Calculated properties

Task: estimate the r²SCAN result for a neutral V_N center (next to 4 Ga) in trigonal Ga3BN2P2 [P3m1] (32-atom supercell, referenced to the pure elements).
Answer: ΔEf 2.52 eV